Computed values

| crystal | symmetry | case | method | remark | result |
|---|---|---|---|---|---|
| glassy Ga₂O₃ | - | O atom (bonded to 3 Ga; 3.56 Å from the defect) at interstitial H (charge +1; as a hydroxyl; nearest metals Ga at 2.3 Å, Ga at 2.3 Å, Ga at 2.8 Å, Ga at 2.8 Å and Ga at 3.2 Å) | r2SCAN | such values missed their lab check; a learned potential made the glass | oxygen-17 quadrupolar coupling C_Q 5.19 MHz; asymmetry η_Q of the quadrupole coupling tensor 0.15 |
| amorphous In-Ga-Zn oxide (In:Ga:Zn = 2:1:2) | - | In atom (bonded to 6 O; 3.37 Å from the defect) at an O vacancy holding one H (charge +1; as H on metal; the missing O was bonded to 1 In and 2 Ga; nearest metals Ga at 2.1 Å, Ga at 2.4 Å, In at 2.7 Å, Zn at 3.2 Å and Zn at 3.2 Å) | r2SCAN | not checked against measurements; a learned potential made the glass; without the cell's charged background, about 0.2 eV higher per unit of positive charge; with the core hole its sign may differ | initial-state In 1s core-level binding energy shift relative to the In average in the defect-free film -0.02 eV; initial-state ΔBE(In 1s) vs. the same atom without the defect 0.34 eV |
| Al(C₂H₅)₂Cl on Al-terminated Al₃Ti(110) | - | - | r2SCAN+rVV10//rev-vdW-DF2 | the same calculation in rev-vdW-DF2 missed its lab check; some starts fell apart, so it may be short-lived | energy of adsorption (negative = exothermic) -1.33 eV; formation energy relative to Al(s), CH₄(g), HCl(g) and H₂(g) 0.68 eV |
| wurtzite-phase Ga₀.₆₇Sc₀.₃₃N (0001) layer between two grounded N-terminated WN (0001) contacts | - | 8-cation-layer monodomain film, minority cations ordered in zigzag chains, sharp interfaces, NiAs-structure WN electrodes strained to the film lattice | LDA on r2SCAN+rVV10 geometries | the same calculation in r2SCAN+rVV10 missed its lab check; an electrode reconstructed; includes any change in the interface's bonding | Δφ_Bn on switching P from pointing toward the electrode to pointing away from it 0.44 eV |
| C₇H₅O₂⁻ in water | - | singlet; ligand, in any protonation state: benzoate | B3LYP-D4/C-PCM with 12 explicit outer waters | - | mean number of hydrogen bonds accepted from the solute by outer-shell water molecules 0.0; average number of hydrogen bonds accepted from outer-sphere water molecules 4 |
| aqueous Si(GeH₃)(OH)₂-GeH₃ + HF₂⁻ reaction (Si–Ge cleavage, SiGe cluster model) | - | explicit solvation by 3 further H2O, 1 mol dm⁻³ etchant, by an associative mechanism | ωB97M-V/SMD//B3LYP-D4 | this method missed its lab check | electronic energy of the reactant complex relative to the isolated reactants -52.2 kJ/mol; electronic energy of TS1 (Si–F bond formation) relative to the isolated reactants -17.7 kJ/mol; ΔE_elec of the first intermediate (adduct) vs. separated reactants -35.4 kJ/mol; electronic energy of TS2 (Si-Ge bond cleavage) relative to the separated reactants -32.1 kJ/mol; ΔE_el(separated reactants → IM2, bond broken and new group on the central atom) -48.5 kJ/mol; electronic energy of TS3 (H transfer) relative to the separated reactants -15.3 kJ/mol |
| pristine Cu(111) | - | ordered monolayer of the thiol C4H10S (R-SH → RS* + ½ H2, R = butyl), 5.21 × 10¹⁴ molecules/cm², 2 per cell | r2SCAN+rVV10 on rev-vdW-DF2 geometries | not checked against measurements | surface work function prior to functionalisation 4.95 eV |
| F occupying the oxygen site in a-InGaZnO₄ | - | site bonds in the undoped host: Ga–O 1.84 Å, Zn–O 1.96 Å, In–O 2.19 Å, E_F = E_VBM + E_g, atomic references ½F₂ and ½O₂ | r2SCAN | a learned potential made the glass; not checked against measurements; one site in one model | energy of formation for charge state +1 -1.22 eV |
| SiHCH₃* dissociation to CH₃* + SiH* on Si-terminated MoSi₂(112) (tetragonal phase) | - | - | rev-vdW-DF2 | this method missed its lab check | E_a from the adsorbed reactant 1.03 eV |
| reaction Ni(acac)2* → Ni(acac)* + acac* on Al/Ni-terminated NiAl(110) | - | acac: acetylacetonate | r2SCAN+rVV10//rev-vdW-DF2 | this method puts whole depositions too far uphill | reaction energy at infinite separation of the adsorbed species -0.26 eV |
| an extra Ru atom in amorphous MgSiO3 | - | charge +3, Fermi level at mid-gap, mean over cells' lowest sites | HSE06 on r2SCAN geometries | not checked against measurements; a learned potential made the glass | E_sol (ref. free Ru atom) -1.43 eV |
| copper cluster (n = 6) on a bare RuAl(110) substrate | - | most favorable adsorption geometry found, cluster unreacted with the surface | r2SCAN+rVV10 | this method missed its lab check; the program warned about an electronic state; the slab's magnetism may be an artefact | −E_form per atom of the adsorbed cluster, relative to isolated adatoms (positive = stable) 0.41 eV; ΔE for detaching one adatom to infinite separation on the surface 0.60 eV; E_form per atom (vs. bulk metal) 0.26 eV; average binding energy per atom of the supported cluster, free-atom reference (positive = bound) 3.88 eV; binding energy relative to separate adsorbed clusters of 4 and 2 atoms (positive if bound) 0.86 eV; binding energy relative to separate adsorbed clusters of 3 and 3 atoms (positive if bound) 1.02 eV |
| one He atom on free-standing graphene with a six-atom hole (one ring) | - | permeation TS | r2SCAN+rVV10 | - | distance d from the membrane midplane 0.01 angstrom; lateral separation from the defect centre 0.00 angstrom; He Bader charge -0.02 e; shortest distance between the guest He and the C atoms of the sheet 2.93 angstrom; mean outward in-plane relaxation of the nearest atoms around the opening, away from the guest 0.00 angstrom; maximum atomic displacement in the sheet 0.00 angstrom |
| monoclinic ZrO₂(001) hydroxylated to 7.5 bridged OH groups/nm² | - | surface O atom (bonded to 2 Zr, and to Mo of the adsorbate; 0.2 Å below the adsorbate-free surface's top heavy atom) beside the adsorbed product of the step O-H* + MoO2Cl2 → O-MoO2Cl* + HCl, adsorbate coverage of 0.93 per nm² | r2SCAN on r2SCAN+rVV10 geometries | the product may have lower forms | atoms-in-molecules (AIM) charge on O in the ground state -1.22 e; Bader charge on core-ionised O, counting the hole's positive charge -0.78 e |
| gas-phase dissociative electron attachment e⁻ + GeMe2(vinyl) → GeMe2 + C2H3⁻ | - | - | PBE0-D3(BJ)//ωB97X-D3(BJ) | not checked against measurements; a structure keeps a stray imaginary mode | 0 K thermochemical limit for the reaction 2.00 eV |
| amorphous In-Ga-Zn oxide (In:Ga:Zn = 1:2:1) | - | O atom (bonded to 1 In and 2 Ga; 2.78 Å from the defect) at an O vacancy holding one H (charge -1; as H on metal; the missing O was bonded to 1 In, 2 Ga and 1 Zn; nearest metals Zn at 1.8 Å, In at 2.2 Å, Ga at 2.4 Å, Ga at 3.1 Å and Zn at 3.4 Å) | LAK on r2SCAN geometries | such values missed their lab check; a learned potential made the glass; it may ionize in a larger cell; metals trap two of the electrons, and in HSE06 such forms are almost never as stable as charge +1 | oxygen-17 quadrupolar coupling C_Q 5.08 MHz |
| bare, unpassivated (10-10) AlN | - | surface Al atom (bonded to 3 N, and to N of the adsorbate; level with the adsorbate-free surface's top heavy atom; one of 3 alike) beside the adsorbed product of the step Hf(NMe2)4 → Hf(NMe2)3* + NMe2*, adsorbate coverage of 1.08 per nm² | r2SCAN on r2SCAN+rVV10 geometries | the product may have lower forms | atoms-in-molecules (AIM) charge on Al in the ground state 2.40 e; Bader charge on core-ionised Al, counting the hole's positive charge 2.68 e; CLS_max − CLS_min for Al 2p3/2 over like atoms (initial state) 0.37 eV |
| O vacancy with 2 added H atoms near the amorphous Al₂O₃/amorphous InGaZnO₄ interface | - | in the amorphous Al₂O₃, 2.0 Å away from interface 1 | TASK | one site in one model; shallow levels aren't counted; the passivant doesn't stay bonded at the defect; includes a wider rearrangement of the stack; its depth differs with its charge | stable charge state q at E_F = E_V (amorphous InGaZnO₄) 4 e; q(E_F = E_CBM), a-InGaZnO₄ 2 e |
| β-Si3N4(0001) with 6.0 NH2 and 6.0 NH per nm² | - | reaction N-MoCl4* + NH3 → N-MoCl3(NH2)* + HCl (co-reactant's ligand exchange; following N-H* + MoCl5 → N-MoCl4* + HCl; the grafted Mo is bonded to one N of the surface; one surface proton has also moved), 1.50 nm² cell | ωB97M-V//r2SCAN+rVV10 | not checked against measurements | E_ads before reaction (negative = bound) -0.91 eV |
| (Cp)* → CHCHCHCHCH* step on the Co(0001) surface | - | - | RPBE//rev-vdW-DF2 | - | E_a from the adsorbed reactant 0.93 eV |
| aqueous HF + SiF₃(OB(OH)₂) reaction that gives SiF₄ + B(OH)₃ | - | undissociated solutes at 1 mol L⁻¹ in pure water, no explicit solvent molecules | ωB97M-V/SMD//B3LYP-D4 | ωB97M-V favors borates' fluorination far too much, to judge by measurements; the continuum hydrates HF too weakly | Gibbs free energy of reaction at 25 °C -26.4 kJ/mol; electronic reaction energy -20.3 kJ/mol |
| [RuOF₄(OH)]⁻ in aqueous solution | - | singlet with an octahedral ligand arrangement | B3LYP-D4/C-PCM with no outer waters | - | d_min(Ru–F) 1.920 angstrom; longest Ru–F bond distance 1.985 angstrom; Ru–O distance (terminal oxo) 1.630 angstrom; ruthenium–hydroxide bond length 1.868 angstrom |
| gaseous RuCpCl | - | name: chloro(cyclopentadienyl)ruthenium | ωB97M-V//ωB97X-D3(BJ) | - | spin multiplicity of the lowest electronic state 1 |
| Cu₂O(100) model of the Cu native oxide, with 5.6 bridging OH sites per nm² | - | reaction HfCl4 → HfCl3* + Cl* at a full inhibitor layer of (dimethylamino)trimethylsilane (bound by SiMe3(NMe2) + H* → SiC3H9* + C2H7N; 2.8 per nm²), less one molecule per cell,, 1.43 nm² supercell | optB88-vdW//r2SCAN+rVV10 | not checked against measurements | ΔE_r for forming the adsorbed products from the non-interacting reactants -1.71 eV |
| 2H-WSe₂ | - | substitutional molybdenum on the tungsten site (MoW), 2H polytype, at the measured lattice, charge 0, atom: Se with 1 Mo at 2.52 Å and 2 W at 2.52 Å, 2.5 Å from the defect | r2SCAN | - | QTAIM atomic charge of Se in the ground state -0.53 e; shift in the QTAIM atomic charge of Se from its value in the defect-free crystal 0.01 e |
| graphite(0001) surface | - | one impact of a neutral 5 eV Ar atom, projectile launched 60° from the normal, aimed to miss one top-layer carbon atom by 1.38 Å and another by 1.31 Å, 0 K substrate | r2SCAN molecular dynamics | one trajectory, not a mean | depth of the lowest point of the Ar trajectory below the topmost target atom (negative above it) -2.26 angstrom; distance of closest approach between the projectile and any C atom 2.50 angstrom |
| surface dissociation step Rh(CH₂CHCH₂)(CO)₂* + * → Rh(CH₂CHCH)(CO)₂* + H* on Al/Rh-terminated RhAl(110) | - | - | harmonic transition-state theory on optB88-vdW//rev-vdW-DF2 | the same calculation in rev-vdW-DF2 missed its lab check on barriers | base-10 logarithm of the forward reaction rate constant in s⁻¹ at 200 °C 2.1; base-10 logarithm of the forward reaction rate constant in s⁻¹ at 300 °C 4.1; base-10 logarithm of the forward reaction rate constant in s⁻¹ at 400 °C 5.4; log10 of the reverse rate constant in s⁻¹ at 300 °C, per site at unit coverages 4.0; log10 of the fraction of gas-phase collisions with the surface that lead to reaction at 300 °C 0.0 |
| Rh/Rh(1 ML)/Ru(0001) with the overlayer pseudomorphic, single adatom | - | - | transition-state theory on RPBE with r2SCAN+rVV10's prefactor | not checked against measurements; the added element's arrangement is assumed; only a scale, as the barrier is under 3 kT | hopping rate per path in the easiest direction at 400 °C 1.4e+11 s⁻¹ |
| ZrCo3B2 | P6/mmm | - | LAK | not checked against measurements; the lattice has imaginary phonons at 295 K in one or more functionals | resistivity–mean free path product for transport along a, constant-λ approximation 23.8 ×10⁻¹⁶ Ω m²; ρλ along the c axis at constant λ 5.51 ×10⁻¹⁶ Ω m²; direction-averaged ρ₀λ product (constant mean free path approximation) 11.3 ×10⁻¹⁶ Ω m² |
| amorphous oxide of In and Ga in the atomic ratio 1:1 | - | O atom (bonded to 3 In; to 3 In and 1 Ga without the defect; 2.26 Å from the defect) at an O vacancy holding one H (charge -1; as H on metal; the missing O was bonded to 3 In and 1 Ga; nearest metals Ga at 1.7 Å, In at 1.8 Å, In at 2.5 Å, Ga at 3.6 Å and Ga at 3.7 Å) | HSE06 on r2SCAN geometries | such values missed their lab check; a learned potential made the glass; metals trap two of the electrons, and in HSE06 such forms are almost never as stable as charge +1 | oxygen-17 quadrupolar coupling C_Q 4.21 MHz |
| bare W(110) surface | - | reaction MoO2Cl2 → MoO2Cl* + Cl* at a full inhibitor layer of pyridine (bound by pyridine → C5H4N* + ½ H2; 4.7 per nm²), 1.48 nm² supercell | optB88-vdW//r2SCAN+rVV10 | not checked against measurements; the inhibitors move aside, over an unknown barrier; the top may be a constrained point on the way into the layer | ΔE_TS (vs. separated reactants) 0.12 eV |
| La⁺ + S⁻ ion-pair channel in gas-phase electron–LaS collisions | - | - | CCSD(T)//ωB97X-D3(BJ) | not checked against measurements; an atom's spin-orbit lowering may be too small | 0 K thermochemical limit for the reaction 9.35 eV |